Calculations on a free-standing (011) film of 12 cation layers cut from polar orthorhombic (Pca21) HfO2 (polar axis c, with 1 × (OH⁻ added on the positive face and H⁺ added on the negative face) per 37 Å² cell) with r2SCAN+rVV10 (remark: not checked against measurements) yield a surface stress fxx (x along the 5.22 Å cell edge, tensile > 0) of -0.14 N/m, a surface stress τ transverse to the 5.22 Å unit-cell edge (τ > 0 tensile) of 4.18 N/m and a magnitude of the surface stress fxy (x along the 5.22 Å cell edge) of 0.11 N/m.